r²SCAN run on F at an O vacancy near the interface of SiO2 with relaxed Si0.25Ge0.75(001), 0.0 Å into the amorphous SiO2 from interface 1 (remark: one site in one model; not checked against measurements) finished: binding energy of F referenced to interstitial F (8.6 Å into Si0.25Ge0.75), Fermi energy at the VBM of Si0.25Ge0.75, positive = bound = 1.41 eV